Compound; Symmetry; Functional; Result
In2TeSe4; I4/m, No. 87; r2SCAN+rVV10; "average Bader volume of In 19.0 Å3; average Bader volume of Te 34.2 Å3; average Bader volume of Se 31.8 Å3"
Pb2RaBrF5; P4/nmm, No. 129; r2SCAN meta-GGA; "average Bader volume of Ra 25.8 Å3; average Bader volume of Pb 22.6 Å3; average Bader volume of Br 37.6 Å3; average Bader volume of F 13.8 Å3"
In2Ni7Ca3; R-3m, No. 166; r2SCAN meta-GGA; "average Bader volume of Ca 13.3 Å3; average Bader volume of Ni 16.9 Å3; average Bader volume of In 18.8 Å3"
NbTa12O33; C2, No. 5; r2SCAN meta-GGA; "average Bader volume of Ta 9.3 Å3; average Bader volume of Nb 10.8 Å3; average Bader volume of O 15.1 Å3"
Fe8V4Tb; I4/mmm, No. 139; r2SCAN meta-GGA; "average Bader volume of Tb 16.2 Å3; average Bader volume of V 11.6 Å3; average Bader volume of Fe 14.2 Å3"
Ir3Rh2Nb3; Immm, No. 71; r2SCAN meta-GGA; "average Bader volume of Nb 12.3 Å3; average Bader volume of Rh 15.1 Å3; average Bader volume of Ir 18.5 Å3"
Pd3Rh2Fe4; P-3m1, No. 164; r2SCAN meta-GGA; "average Bader volume of Fe 10.6 Å3; average Bader volume of Rh 16.9 Å3; average Bader volume of Pd 16.2 Å3"
ThRb2I4Cl2; C2/m, No. 12; r2SCAN+rVV10; "average Bader volume of Rb 31.1 Å3; average Bader volume of Th 21.8 Å3; average Bader volume of I 52.1 Å3; average Bader volume of Cl 34.9 Å3"
CaIn4Sn; Cmcm; r2SCAN meta-GGA; "average Bader volume of Ca 15.1 Å3; average Bader volume of In 28.1 Å3; average Bader volume of Sn 30.7 Å3"
Ba2Ti3O8; C2/m; r2SCAN meta-GGA; "average Bader volume of Ba 25.0 Å3; average Bader volume of Ti 7.0 Å3; average Bader volume of O 14.6 Å3"
AuSc4AsSe2; P2/m, No. 10; r2SCAN meta-GGA; "average Bader volume of Sc 11.3 Å3; average Bader volume of Au 32.0 Å3; average Bader volume of As 30.3 Å3; average Bader volume of Se 29.5 Å3"
Bi4Au2Ba; P42/mnm, No. 136; r2SCAN+rVV10; "average Bader volume of Ba 28.7 Å3; average Bader volume of Au 27.9 Å3; average Bader volume of Bi 30.4 Å3"
Pt7Nd3Sb4; C2/m, No. 12; r2SCAN meta-GGA; "average Bader volume of Nd 18.7 Å3; average Bader volume of Pt 21.9 Å3; average Bader volume of Sb 20.9 Å3"
SrTeO4; I41/a, No. 88; r2SCAN meta-GGA; "average Bader volume of Sr 16.3 Å3; average Bader volume of Te 11.0 Å3; average Bader volume of O 15.5 Å3"
FeNbLiGe; F-43m, No. 216; r2SCAN meta-GGA; "average Bader volume of Li 2.7 Å3; average Bader volume of Nb 15.2 Å3; average Bader volume of Fe 14.2 Å3; average Bader volume of Ge 18.3 Å3"
Ga4PtRh5; P4/mmm, No. 123; r2SCAN meta-GGA; "average Bader volume of Rh 15.7 Å3; average Bader volume of Pt 17.5 Å3; average Bader volume of Ga 10.5 Å3"
Tl2PaI4Br2; C2/m; r2SCAN+rVV10; "average Bader volume of Tl 35.3 Å3; average Bader volume of Pa 21.5 Å3; average Bader volume of I 47.0 Å3; average Bader volume of Br 39.1 Å3"
Zn4Au3MgSr2; P-4m2, No. 115; r2SCAN meta-GGA; "average Bader volume of Sr 19.2 Å3; average Bader volume of Mg 8.0 Å3; average Bader volume of Au 29.9 Å3; average Bader volume of Zn 19.4 Å3"
Na2Ni(CN)4·3H2O; P-1, No. 2; r2SCAN+rVV10; "average Bader volume of Na 8.5 Å3; average Bader volume of Ni 12.4 Å3; average Bader volume of C 11.1 Å3; average Bader volume of O 19.7 Å3; average Bader volume of N 20.8 Å3; average Bader volume of H 2.3 Å3"
GaFeRb2Se4; Fddd, No. 70; r2SCAN+rVV10; "average Bader volume of Rb 29.6 Å3; average Bader volume of Fe 13.1 Å3; average Bader volume of Ga 14.0 Å3; average Bader volume of Se 39.1 Å3"
Al8FeMg3Si10O36; C2, No. 5; r2SCAN+U; "average Bader volume of Mg 4.8 Å3; average Bader volume of Fe 10.6 Å3; average Bader volume of Al 3.5 Å3; average Bader volume of Si 2.7 Å3; average Bader volume of O 17.4 Å3"
Ga2Ti3O; P4132, No. 213; r2SCAN meta-GGA; "average Bader volume of Ti 11.1 Å3; average Bader volume of Ga 18.0 Å3; average Bader volume of O 10.1 Å3"
Ga2InMg3Gd3; P-62m, No. 189; r2SCAN meta-GGA; "average Bader volume of Gd 21.4 Å3; average Bader volume of Mg 8.3 Å3; average Bader volume of In 48.9 Å3; average Bader volume of Ga 38.4 Å3"
Rh6CrW; P4/mmm, No. 123; r2SCAN meta-GGA; "average Bader volume of W 12.9 Å3; average Bader volume of Cr 9.8 Å3; average Bader volume of Rh 14.7 Å3"